Calculated properties

[HSE06] Ga3 Mg2 Ru1 (space group R3̄m), (0001)-plane biaxial strain: -3%: calculated E_gap = 0.0 eV
[LDA] Ca3 Hg1 Te6 Zn2 (space group P3m1): V/N = 35 Å³ per atom